Calculated properties

Within r2SCAN+rVV10, KCeTe2 (R-3m) is found to have an electric field gradient (EFG) V_zz at potassium nuclei of -0.65 ×10²¹ V/m², an EFG asymmetry (K) of 0.00, a magnitude of the K quadrupole coupling constant of 0.951 MHz, a highest NQR transition frequency for K of 0.476 MHz, an electric field gradient (EFG) V_zz at tellurium nuclei of 0.23 ×10²¹ V/m² and an EFG asymmetry (Te) of 0.11. Within r2SCAN meta-GGA, MnRhPtGa (I-4m2) is found to have an electric field gradient (EFG) V_zz at gallium nuclei of -0.69 ×10²¹ V/m², an EFG asymmetry (Ga) of 0.00, a magnitude of the Ga quadrupole coupling constant of 2.84 MHz and a highest NQR transition frequency for Ga of 1.42 MHz. Within r2SCAN meta-GGA, TiRh2Pd (P4/mmm) is found to have an electric field gradient (EFG) V_zz at palladium nuclei of -3.10 ×10²¹ V/m², an EFG asymmetry (Pd) of 0.00, a magnitude of the Pd quadrupole coupling constant of 49.4 MHz and a highest NQR transition frequency for Pd of 14.8 MHz. Within r2SCAN meta-GGA, Ti5Bi2As2 (Cmce) is found to have an electric field gradient (EFG) V_zz at bismuth nuclei of 22.3 ×10²¹ V/m², an EFG asymmetry (Bi) of 0.77, a magnitude of the Bi quadrupole coupling constant of 227 MHz, a highest NQR transition frequency for Bi of 36.0 MHz, an electric field gradient (EFG) V_zz at arsenic nuclei of 1.70 ×10²¹ V/m² and an EFG asymmetry (As) of 0.43.